Calculated properties

(001)-oriented B1 strontium sulfide surface, d_slab = 14.9 Å
functional: PBEsol
ionization potential: 4.58 eV

As6Ga7Sb (I-4m2), neutral V_Ga (site 4 of 4), 28-atom cell, chemical potentials of the pure elements
functional: PBEsol
defect formation energy: 3.29 eV

trimanganese silicide (Mn3Si) (Fm-3m)
functional: LDA (VWN)
electronic DOS in a window of about ±0.4 eV centered on the Fermi energy: 1.073 states/eV per atom
spin polarization near the Fermi level: 51.44 %
maximum spin magnetic moment on a single atom: 1.908 μB
measured: ordered moment 1.72 μB (D0_3, for Mn, 4.2 K, C site)

S2Se2VZr (P-3m1), N_S, 1 of 8 replaced
functional: r²SCAN+D3(BJ)
electronic DOS in a window of about ±0.4 eV centered on the Fermi energy: 0.395 states/eV per atom
spin polarization near the Fermi level: 55.06 %
total spin magnetic moment of the cell: 3.7 μB
maximum spin magnetic moment on a single atom: 1.307 μB

HfOP3Zr3 (Immm)
functional: MACE-MPA-0 (machine-learned potential)
Debye temperature derived from elastic moduli: 383.0 K

CuF6Ge (P-1)
functional: PBEsol
maximum spin magnetic moment on a single atom: 0.750 μB

Al2CaMgZn2 (P-3m1), neutral V_Mg, 36-atom cell, chemical potentials of the pure elements
functional: r2SCAN
defect formation energy: 0.98 eV

(110)-oriented AsLaPt surface (I41md), d_slab = 7.4 Å
functional: HSE06
electron affinity (EA): 3.42 eV